α-cristobalite SiO2(101) with 4.9 single silanols per nm², reaction O-Si(SiCl3)Cl2* + H2O2 → O-Si(SiCl3)Cl(OOH)* + HCl (co-reactant's ligand exchange; following O-H* + Si2Cl6 → O-Si(SiCl3)Cl2* + HCl; the grafted Si is bonded to one O of the surface; SiCl3 = trichlorosilyl), 1.63 nm² cell by r²SCAN+rVV10 (remark: not checked against measurements) → initial-state adsorption energy ΔE_ads (negative if energetically favourable) -0.72 eV, ΔE from infinitely separated reactants to infinitely separated products -0.09 eV, ΔE from infinitely separated reactants to infinitely separated products for the best of the sites tested -0.28 eV, energy of the adsorbed products relative to the separated reactants, prior to desorption -0.51 eV, desorption energy of the gas-phase product 0.42 eV
H-saturated Si(100)-2×1 (two H per dimer, one on each Si), reaction Si-H* + Si(OEt)4 → Si-OEt* + SiH(OEt)3 (ligand's swap with surface hydrogen), 1.18 nm² cell by HSE06-D3(BJ)//r²SCAN+rVV10 with a ωB97M-V cluster correction (remark: not checked against measurements) → initial-state adsorption energy ΔE_ads (negative if energetically favourable) -0.67 eV, ΔE from infinitely separated reactants to infinitely separated products 0.39 eV, energy of the adsorbed products relative to the separated reactants, prior to desorption -0.16 eV, desorption energy of the gas-phase product 0.55 eV